Simulation summary

amorphous B62N38 at 2.510 g/cm³ by r2SCAN+rVV10 (remark: a learned potential made the glass) -> mean coordination 3.65, mean bond length 1.572 Å, formation energy -0.608 eV/atom, pressure -1.4 GPa
amorphous Si72Ta28 oxynitride with 10% N by HSE06 hybrid DFT (remark: a learned potential made the glass) -> computed gap with tail states 4.23 eV
amorphous Ge45As8Se28S19 by r2SCAN with HSE06's shift (remark: a learned potential made the glass) -> refractive index at 1550 nm 3.268
amorphous ZrYOxNy (Zr:Y = 64:36, O:N = 72:28) by r2SCAN+rVV10 (remark: a learned potential made the glass) -> density 5.334 g/cm³, Young's modulus 136 GPa, mean coordination of the cations 6.01, mean bond length 2.211 Å, formation energy -3.12 eV/atom
amorphous Si46N39C15 at 2.568 g/cm³ by r2SCAN meta-GGA (remark: a learned potential made the glass) -> static dielectric constant 9.07
amorphous Ge₂₂S₁₂Se₆₆ by r2SCAN meta-GGA (remark: a learned potential made the glass) -> static dielectric constant 7.14
amorphous Ge18Ga6Se76 by r2SCAN+D3 (remark: a learned potential made the glass) -> formation energy -0.164 eV/atom
amorphous AlLaYOxNy (Al:La:Y = 82:10:8, O:N = 93:7) by r2SCAN meta-GGA (remark: a learned potential made the glass) -> static dielectric constant 11.3
amorphous Ni₂₅Ti₉Zr₆₆ by r2SCAN meta-GGA (remark: a learned potential made the glass) -> density 6.800 g/cm³, mean coordination 12.4, mean bond length 3.021 Å, formation energy -0.112 eV/atom
amorphous Ag₂₅Ga₂₁Se₅₄ by r2SCAN with HSE06's shift (remark: a learned potential made the glass) -> refractive index at 1550 nm 2.895
amorphous Ta₀.₅₆Ti₀.₃₇Sc₀.₀₇O₂.₂₄₅ by r2SCAN meta-GGA (remark: a learned potential made the glass) -> static dielectric constant 20.7
amorphous Si₀.₇₁Sc₀.₂₉O₁.₈₅₅ by r2SCAN meta-GGA (remark: a learned potential made the glass) -> formation energy -3.099 eV/atom
amorphous As₁₄Ge₃₃Sb₁₅Se₃₈ by r2SCAN meta-GGA (remark: a learned potential made the glass) -> static dielectric constant 19.9
amorphous SiAlBOxNy (Si:Al:B = 70:24:6, O:N = 32:68) by r2SCAN meta-GGA (remark: a learned potential made the glass) -> static dielectric constant 8.38
amorphous As₂₇Ge₁₈Se₄₂.₉Te₁₂.₁ by a learned potential -> density 4.394 g/cm³, number density 32.03 atoms/nm³, mean coordination 2.655
amorphous Si94Zr6 oxynitride with 28% N by r2SCAN meta-GGA (remark: a learned potential made the glass) -> static dielectric constant 5.57